DFT results

Ra2MnO4 (radium manganese oxide) [Imm2] was studied in HSE06, where its band gap narrowing due to parallel spin alignment (HSE06) equals 1.09 eV and its HSE06 band gap in the ferromagnetic state equals 1.01 eV.
LiMnF3 (lithium manganese fluoride) [R3c] was studied in HSE06, where its band gap narrowing due to parallel spin alignment (HSE06) equals 0.84 eV and its HSE06 band gap in the ferromagnetic state equals 4.81 eV.
Within HSE06, Cr3 K2 O8 Sb1 [C2/m] is found to have a band gap narrowing due to parallel spin alignment (HSE06) of 0.66 eV and a HSE06 band gap in the ferromagnetic state of 3.16 eV.
Within HSE06, Rb2MnCl5 (rubidium manganese chloride) [P4/mmm] is found to have a band gap narrowing due to parallel spin alignment (HSE06) of 1.29 eV and a HSE06 band gap in the ferromagnetic state of 0.96 eV.
Within HSE06, Na3PbCr3O8 [R-3m] is found to have a band gap narrowing due to parallel spin alignment (HSE06) of 0.36 eV and a HSE06 band gap in the ferromagnetic state of 2.74 eV.
K2LiFeF6 [P4/mmm] was studied in HSE06, where its band gap narrowing due to parallel spin alignment (HSE06) equals 0.27 eV and its HSE06 band gap in the ferromagnetic state equals 4.10 eV.
Within HSE06, InCrO3 (indium chromium oxide) [R3c] is found to have a band gap narrowing due to parallel spin alignment (HSE06) of 0.14 eV and a HSE06 band gap in the ferromagnetic state of 3.27 eV.
Within HSE06, Sr2MnInO5 [Ima2] is found to have a band gap narrowing due to parallel spin alignment (HSE06) of 1.67 eV and a HSE06 band gap in the ferromagnetic state of 1.30 eV.
Within HSE06, Fe2 Ge1 O4 [Fd-3m] is found to have a band gap narrowing due to parallel spin alignment (HSE06) of 0.39 eV and a HSE06 band gap in the ferromagnetic state of 1.77 eV.
Within HSE06, CaNiF5 [C2/c] is found to have a band gap narrowing due to parallel spin alignment (HSE06) of 0.72 eV and a HSE06 band gap in the ferromagnetic state of 2.73 eV.
CsCrF3 (cesium chromium fluoride) [C2/c] was studied in HSE06, where its band gap narrowing due to parallel spin alignment (HSE06) equals 0.29 eV and its HSE06 band gap in the ferromagnetic state equals 3.82 eV.
hauerite (MnS2) [Pa-3] was studied in HSE06, where its band gap narrowing due to parallel spin alignment (HSE06) equals 0.86 eV and its HSE06 band gap in the ferromagnetic state equals 1.35 eV.
CsNa2FeF6 [C2/m] was studied in HSE06, where its band gap narrowing due to parallel spin alignment (HSE06) equals 0.09 eV and its HSE06 band gap in the ferromagnetic state equals 3.61 eV.
Within HSE06, CaMnS2 (calcium manganese sulfide) [R-3m] is found to have a band gap narrowing due to parallel spin alignment (HSE06) of 0.86 eV and a HSE06 band gap in the ferromagnetic state of 2.17 eV.
Cs2MnF6 (cesium manganese fluoride) [Fm-3m] was studied in HSE06, where its band gap narrowing due to parallel spin alignment (HSE06) equals 0.14 eV and its HSE06 band gap in the ferromagnetic state equals 5.57 eV.
BiMnTe2I [R3m] was studied in HSE06, where its band gap narrowing due to parallel spin alignment (HSE06) equals 0.10 eV and its HSE06 band gap in the ferromagnetic state equals 1.63 eV.